compound, theory, remark, barrier height from the adsorbed reactant to the transition state [eV], ETS − E(gas-phase reactant) [eV]
surface reaction cyclo[CH2CH2CH2CHCH](ads) → cyclo[CH2CH2CHCHCH](ads) + H(ads) on Ru(10-11), rev-vdW-DF2, this method missed its lab check, 0.14, -1.65